Pt3Ga (I4/mcm): calculated and measured properties

### Lattice constant c
| source | value | notes |
|---|---|---|
| PBEsol | 7.876 Å | calculated |
| r²SCAN | 7.928 Å | calculated |
| measured | 7.81 Å | γ1', SiU3 type |

### Lattice constant a
| source | value | notes |
|---|---|---|
| r²SCAN | 5.497 Å | calculated |
| PBEsol | 5.473 Å | calculated |
| measured | 5.492 Å | γ1', SiU3 type |